DFT results

At the HSE06 hybrid DFT level, Pb4Zr3TiO12 (space group I4mm) shows a calculated bandgap energy of 3.27 eV. According to HSE06+D3, monoclinic F1 In1 O3 Te1 (space group P2_1/c, monoclinic) has a calculated bandgap energy of 4.42 eV. At the HSE06 hybrid DFT level, tetragonal ordered ZnSe0.5S0.5 (space group P-4m2, tetragonal) shows a calculated Eg^dir of 2.76 eV and a calculated band gap including spin-orbit coupling of 2.66 eV. At the r2SCAN meta-GGA level, cubic Pd3 Rh1 Si8 (space group Pm-3m, cubic) shows a mean atomic volume of 15.6 Å³/atom. At the HSEsol level, monoclinic Ag2 O3 Te1 (space group P2_1/c, monoclinic) shows a magnetic moment per atom of 0.00 μB/atom. According to r2SCAN meta-GGA, hexagonal Ba1 O1 Te1 Zn1 (space group P6_3mc, hexagonal) has a mean atomic volume of 25.9 Å³/atom. According to r2SCAN+rVV10, monoclinic Mn1 Sb2 Se4 (space group C2/m, monoclinic) has an exfoliation energy (E_exf) of 24.3 meV/Å². According to r2SCAN, against HSE06's band edges, a cobalt substitutional on aluminum in rhombohedral Al1 As1 Se1 Zn1 (space group R3m, rhombohedral) has a donor ionisation energy (EC − ED) of 2.21 eV, an acceptor level above the VBM of 0.76 eV and a min(ET − EV, EC − ET) for the deepest defect level of 0.76 eV.